MgZnK2F6 [#225] / DFT-r2SCAN / average volume per atom: 12.9 Å³/atom
KBa2SbO [#123] / DFT-HSE06 / calculated bandgap energy: 0.86 eV